Q: What does ωB97M-V//ωB97X-D3(BJ) give for the gas-phase dissociation InH(OiPr)⁺ → InH + OiPr⁺ (rearranged) (remark: not checked against measurements)?
A: The E$_{diss}$ at 0 K is 0.73 eV.

Q: What does ωB97M-V//ωB97X-D3(BJ) give for the gas-phase dissociation AgCl(CNMe)⁺ → Ag(CNMe) + Cl⁺ (CNMe: methyl isocyanide) (remark: not checked against measurements)?
A: The E$_{diss}$ at 0 K is 8.52 eV.

Task: estimate the ωB97M-V//ωB97X-D3(BJ) result for the gas-phase dissociation As(NMe2)2⁻ → As(NMe2)⁻ + NMe2 (remark: not checked against measurements).
Answer: E$_{diss}$ at 0 K 2.36 eV

Task: estimate the ωB97M-V//ωB97X-D3(BJ) result for the unimolecular decomposition of the isolated CH$_3$CHF cation to CHF + CH$_3$⁺ (parent molecule: 1-fluoroethyl radical) (remark: not checked against measurements).
Answer: E$_{diss}$ at 0 K 5.72 eV

Q: What does ωB97M-V//ωB97X-D3(BJ) give for the NH$_2$⁻ + SiCl$_2$ fragmentation channel of gas-phase SiCl$_2$(NH$_2$)⁻ (remark: not checked against measurements)?
A: The E$_{diss}$ at 0 K is 4.29 eV.

Q: What does ωB97M-V//ωB97X-D3(BJ) give for the gas-phase dissociation MoO2MeCl⁻ → Mo(O)MeCl + O⁻ (remark: not checked against measurements; unsure, as CCSD(T) disagrees)?
A: The E$_{diss}$ at 0 K is 6.97 eV.

Task: estimate the ωB97M-V//ωB97X-D3(BJ) result for the reaction BCl(NH$_2$)⁺(g) → B(NH$_2$)(g) + Cl⁺(g) (remark: not checked against measurements).
Answer: E$_{diss}$ at 0 K 9.93 eV

Q: What does ωB97M-V//ωB97X-D3(BJ) give for the gas-phase dissociation Au(PH3)⁺ → Au⁺ + PH3 (remark: not checked against measurements; unsure, as CCSD(T) disagrees)?
A: The E$_{diss}$ at 0 K is 3.21 eV.

Task: estimate the ωB97M-V//ωB97X-D3(BJ) result for the gas-phase dissociation SiH2(NiPr2)⁻ → SiH(NiPr2)⁻ + H (remark: not checked against measurements).
Answer: E$_{diss}$ at 0 K 3.20 eV

Task: estimate the ωB97M-V//ωB97X-D3(BJ) result for the gas-phase dissociation TiF(OH)⁻ → TiF + OH⁻ (remark: not checked against measurements).
Answer: E$_{diss}$ at 0 K 4.26 eV

Task: estimate the ωB97M-V//ωB97X-D3(BJ) result for the gas-phase dissociation Ni(NH2)⁻ → Ni⁻ + NH2 (remark: not checked against measurements; the double hybrid and the other functionals disagree; a ground state's spin is unsure).
Answer: E$_{diss}$ at 0 K 2.47 eV

Q: What does ωB97M-V//ωB97X-D3(BJ) give for the gas-phase dissociation InCl2(dmp)⁻ → InCl2⁻ + dmp (dmp: 3-dimethylaminopropyl) (remark: not checked against measurements)?
A: The E$_{diss}$ at 0 K is 0.94 eV.

Task: estimate the ωB97M-V//ωB97X-D3(BJ) result for the reaction SiH$_2$BrI⁺(g) → SiHBrI⁺(g) + H(g) (remark: not checked against measurements).
Answer: E$_{diss}$ at 0 K 1.55 eV

Task: estimate the ωB97M-V//ωB97X-D3(BJ) result for the reaction BF(NH$_3$)⁺(g) → B(NH$_3$)⁺(g) + F(g) (remark: not checked against measurements).
Answer: E$_{diss}$ at 0 K 5.94 eV

Task: estimate the ωB97M-V//ωB97X-D3(BJ) result for the unimolecular decomposition of the isolated Ni(CO)$_2$(PF$_3$) cation to Ni(CO)(PF$_3$) + CO⁺ (remark: not checked against measurements; the double hybrid and the other functionals disagree).
Answer: E$_{diss}$ at 0 K 7.99 eV

Task: estimate the ωB97M-V//ωB97X-D3(BJ) result for the dissociation of TiH$_2$Cl$_2$⁻ into TiHCl$_2$ and H⁻ in the gas phase (remark: not checked against measurements).
Answer: E$_{diss}$ at 0 K 3.79 eV

Q: What does ωB97M-V//ωB97X-D3(BJ) give for the gas-phase dissociation Al(NMe2)⁺ → Al⁺ + NMe2 (remark: not checked against measurements)?
A: The E$_{diss}$ at 0 K is 1.75 eV.

Q: What does ωB97M-V//ωB97X-D3(BJ) give for the dissociation of S(O)H⁻ into SO and H⁻ in the gas phase (remark: not checked against measurements)?
A: The E$_{diss}$ at 0 K is 2.96 eV.

Q: What does ωB97M-V//ωB97X-D3(BJ) give for PtCl(CO)$_2$⁻(g) → Pt(CO)$_2$⁻(g) + Cl(g) (remark: not checked against measurements)?
A: The E$_{diss}$ at 0 K is 4.30 eV.

Task: estimate the ωB97M-V//ωB97X-D3(BJ) result for the gas-phase dissociation WF5(OH)⁻ → WF4(OH)⁻ + F (remark: not checked against measurements; a ground state's spin is unsure).
Answer: E$_{diss}$ at 0 K 5.58 eV

Q: What does ωB97M-V//ωB97X-D3(BJ) give for the gas-phase dissociation BMe3(OH2)⁺ → BMe3⁺ + H2O (remark: not checked against measurements)?
A: The E$_{diss}$ at 0 K is 1.18 eV.

Q: What does ωB97M-V//ωB97X-D3(BJ) give for the gas-phase dissociation Si(nPr)F2⁻ → Si(nPr)F⁻ + F (remark: not checked against measurements)?
A: The E$_{diss}$ at 0 K is 6.42 eV.

Q: What does ωB97M-V//ωB97X-D3(BJ) give for the gas-phase reaction B(SiH$_3$)$_3$⁻ → B(SiH$_3$)$_2$⁻ + SiH$_3$ (remark: not checked against measurements)?
A: The E$_{diss}$ at 0 K is 3.82 eV.

Task: estimate the ωB97M-V//ωB97X-D3(BJ) result for the gas-phase dissociation TaCl2Br⁺ → TaClBr + Cl⁺ (remark: not checked against measurements; a ground state's spin is unsure).
Answer: E$_{diss}$ at 0 K 10.33 eV

Q: What does ωB97M-V//ωB97X-D3(BJ) give for the gas-phase dissociation Sn(acac)⁺ → Sn + acac⁺ (rearranged) (acac: acetylacetonato) (remark: not checked against measurements; an atom's spin-orbit lowering may be too small)?
A: The E$_{diss}$ at 0 K is 6.22 eV.

Task: estimate the ωB97M-V//ωB97X-D3(BJ) result for the gas-phase dissociation AlF3(CO)⁺ (in loosely held pieces) → AlF3 + CO⁺ (remark: not checked against measurements; DFT may falsely share the charge between the ion's pieces).
Answer: E$_{diss}$ at 0 K 1.94 eV

Q: What does ωB97M-V//ωB97X-D3(BJ) give for the gas-phase dissociation SiEt(NMe2)⁻ → SiEt + NMe2⁻ (remark: not checked against measurements; more diffuse functions might bind the anion more; the ion is at best metastable)?
A: The E$_{diss}$ at 0 K is 3.40 eV.

Task: estimate the ωB97M-V//ωB97X-D3(BJ) result for the gas-phase dissociation AsFBr⁺ → AsF + Br⁺ (remark: not checked against measurements).
Answer: E$_{diss}$ at 0 K 5.73 eV

Q: What does ωB97M-V//ωB97X-D3(BJ) give for the gas-phase dissociation NEtMe⁻ → CH3NCHCH3 + H⁻ (parent molecule: ethylmethylaminyl radical) (remark: not checked against measurements)?
A: The E$_{diss}$ at 0 K is 1.07 eV.

Q: What does ωB97M-V//ωB97X-D3(BJ) give for the gas-phase dissociation B(vinyl)2⁻ → B(vinyl) + C2H3⁻ (remark: not checked against measurements)?
A: The E$_{diss}$ at 0 K is 3.86 eV.

Task: estimate the ωB97M-V//ωB97X-D3(BJ) result for the dissociation of GaFBr$_2$⁻ into GaBr$_2$ and F⁻ in the gas phase (remark: not checked against measurements).
Answer: E$_{diss}$ at 0 K 3.71 eV

Task: estimate the ωB97M-V//ωB97X-D3(BJ) result for the gas-phase dissociation Ru(allyl)⁺ → Ru + allyl⁺ (remark: not checked against measurements; an atom's spin-orbit lowering may be too small).
Answer: E$_{diss}$ at 0 K 4.30 eV